Computed values

Task: estimate the DFT-LDA result for Ta5Ti3 (space group Im-3m, #229) (constrained to the Ta5W3 lattice).
Answer: density of states within about 0.2 eV of the Fermi level 1.750 states/eV per atom

Task: estimate the WC result for CaNi2Sb2 (space group P4/nmm, #129) (remark: doubtful: it includes the strain energy of another functional's geometry).
Answer: energy relative to the I4/mmm structure -33.44 meV/atom

Task: estimate the v2-sregTM result for BaMgAgGa (space group R3m) (at 3 GPa).
Answer: density of states within about 0.2 eV of the Fermi level 0.646 states/eV per atom and mean Fermi velocity 3.406 10⁵ m/s

Q: What does r²SCAN-L give for Ag3In2 (space group P-3m1, #164) (remark: doubtful: it includes the strain energy of another functional's geometry)?
A: The formation energy is 0.00 eV/atom.